At the r²SCAN level, fcc Cu symmetric tilt Σ5 (210)/[001] GB with Sb solute (substitutional at a Cu site 2.6 Å from the GB plane, one solute per 0.86 nm²) (remark: this method missed its lab check) shows a segregation energy from a substitutional site in bulk Cu (negative if bound) of -0.15 eV.